DFT results

Ag1 In2 Li2 (space group #160) by DFT (PBE) (remark: doubtful: the cell and its end members may not have kept one structure) -> mixing energy relative to Li3In2 and Ag3In2 in the R-3m structure -50.41 meV atom⁻¹